DFT results

ZrTa2N3 in P-3m1 | DFT-PBEsol | ΔHf: -1.39 eV atom⁻¹
CrFe3O6 in R3, rhombohedral | DFT-PBEsol (remark: doubtful: it includes the strain energy of another functional's geometry) | ΔHf: -1.49 eV atom⁻¹
Ba2LaCu2NbO8 in P4/mmm | DFT (r2SCAN) | ΔHf: -2.64 eV atom⁻¹
BeHg2SiC2 in P-6m2, hexagonal | rev-vdW-DF2 | ΔHf: 0.61 eV atom⁻¹
CdHgTe2 in P3m1, P3m1 order with 12% unlike pairs | DFT (LDA) (remark: doubtful: it includes the strain energy of another functional's geometry) | ΔHf: -0.21 eV atom⁻¹
Ge3Si5 in R3m | DFT-PBE | ΔHf: 0.02 eV atom⁻¹
Ta5SiC6 in P31m | MACE-MPA-0 (machine-learned potential) | ΔHf: -0.24 eV atom⁻¹
NbReP in Pnma | SevenNet-l3i5 (machine-learned potential) | ΔHf: -0.61 eV atom⁻¹